Computed values

At the r²SCAN level, Ta5AlSi2 (I4/mcm) shows an interband ε2 (0.5 eV) of 67, an interband ε2 (0.75 eV) of 48, an interband ε2 (1 eV) of 41, an interband ε2 (1.25 eV) of 35, an interband ε2 (1.5 eV) of 27 and an interband ε2 (2 eV) of 20.